We ran r2SCAN+rVV10 on the β-PbF$_2$(110)/monoclinic As$_2$S$_3$(010) interface and found that its work of separation is 0.357 J/m², its shortest distance across is 2.92 Å and its interface dipole is -0.259 eV.
We ran r2SCAN+rVV10 on P63/mmc Ti(0001) on Pna21 MgGeN2(100) (remark: this method failed a lab check: work of separation) and found that its work of separation is 3.34 J/m².
When Fm-3m RbBr(100) on R-3m RbTmO2(0001) is calculated with r2SCAN+rVV10, the work of separation is 0.118 J/m², the shortest distance across is 3.73 Å and the interface dipole is -0.0716 eV.
We ran r2SCAN+rVV10 on the orthorhombic SrNbO$_3$(010)/cubic VN(100) interface and found that its work of separation is 2.76 J/m², its shortest distance across is 2.10 Å and its contact potential is -1.64 eV.
We ran r2SCAN+rVV10 on the monoclinic TiO(20-1)/rock-salt MgO(100) interface (remark: this method failed a lab check: work of separation) and found that its work of separation is 2.38 J/m².
We ran r2SCAN+rVV10 on I4/mcm Hf2Si(101) on P-3m1 SrMg2As2(10-11) (remark: this method failed a lab check: work of separation) and found that its work of separation is 1.59 J/m².
We ran r2SCAN+rVV10 on P63/mmc Hf(0001) on P21/m Pt6Si5(001) and found that its work of separation is 4.57 J/m², its shortest distance across is 2.66 Å and its contact potential is -0.471 eV.
When the orthorhombic MgSiN$_2$(100)/tetragonal SrAu$_2$O$_4$(100) interface is calculated with r2SCAN+rVV10, the work of separation is 3.18 J/m², the shortest distance across is 1.47 Å and the interface dipole is 0.227 eV.
We ran r2SCAN+rVV10 on Fm-3m CaF2(110) on P42/mnm SnO2(110), fit 2 and found that its work of separation is 1.06 J/m², its shortest distance across is 2.02 Å and its interface dipole is -2.14 eV.
We ran r2SCAN+rVV10 on C2/m Ga2O3(100) on F-43m ZnTe(100) and found that its work of separation is 0.596 J/m², its shortest distance across is 2.03 Å and its interface dipole is -0.528 eV.
We ran r2SCAN+rVV10 on the cubic GaAs(111)B/trigonal La$_2$O$_3$(0001) interface and found that its work of separation is 0.943 J/m², its shortest distance across is 1.82 Å and its interface dipole is 0.998 eV.
When the cubic SrF$_2$(110)/hexagonal WS$_2$(0001) interface, lattice match 2 is calculated with r2SCAN+rVV10, the work of separation is 0.303 J/m², the shortest distance across is 3.14 Å and the interface dipole is -0.168 eV.
We ran r2SCAN+rVV10 on the rhombohedral Ti$_5$Al$_2$C$_3$(0001)/hexagonal BN(0001) interface (remark: this method failed a lab check: work of separation) and found that its work of separation is 1.19 J/m².
When the TaN(10-10) [P-62m]/zinc-blende BeTe(110) interface is calculated with r2SCAN+rVV10 (remark: this method failed a lab check: work of separation), the work of separation is 1.92 J/m².
We ran r2SCAN+rVV10 on P-62m Pt2Ge(10-10) on F-43m BeS(100) (remark: this method failed a lab check: work of separation) and found that its work of separation is 1.43 J/m².
We ran r2SCAN+rVV10 on the hexagonal WC(10-10)/hexagonal Zr$_5$Al$_3$C(0001) interface, lattice match 3 and found that its work of separation is 4.37 J/m², its shortest distance across is 2.03 Å and its contact potential is 1.38 eV.
When the trigonal MgI$_2$(0001)/rhombohedral AlF$_3$(01-12) interface is calculated with r2SCAN+rVV10, the work of separation is 0.161 J/m², the shortest distance across is 3.20 Å and the interface dipole is -0.0681 eV.
When Fm-3m KF(100) on Pnma BaI2(100) is calculated with r2SCAN+rVV10, the work of separation is 0.133 J/m², the shortest distance across is 3.30 Å and the interface dipole is -0.766 eV.
We ran r2SCAN+rVV10 on the hexagonal CdS(11-20)/tetragonal HgI$_2$(001) interface and found that its work of separation is 0.171 J/m², its shortest distance across is 3.50 Å and its interface dipole is 0.177 eV.
When P63/mmc TaS2(0001) on Pm-3m ScF3(110) is calculated with r2SCAN+rVV10 (remark: this method failed a lab check: work of separation), the work of separation is 0.132 J/m².
We ran r2SCAN+rVV10 on Cr(110) on YAlO3(001) (orthorhombic perovskite structure) (remark: this method failed a lab check: a work of adhesion's change between two substrates) and found that its work of separation is 2.15 J/m², its work of adhesion (at most twice the metal's surface energy) is 2.15 J/m² and its contact angle is 108 degrees.
We ran r2SCAN+rVV10 on P63/mmc Ti(10-10) on Cmcm HfTe5(010), fit 2 and found that its work of separation is 2.44 J/m², its shortest distance across is 2.63 Å and its contact potential is -0.523 eV.
We ran r2SCAN+rVV10 on the trigonal CaI$_2$(0001)/trigonal CaCd$_2$Sb$_2$(0001) interface and found that its work of separation is 0.249 J/m², its shortest distance across is 3.34 Å and its interface dipole is -0.831 eV.
We ran r2SCAN+rVV10 on Fm-3m VH2(111) on Pm-3m YAg(111) and found that its work of separation is 1.82 J/m², its shortest distance across is 2.33 Å and its contact potential is 1.15 eV.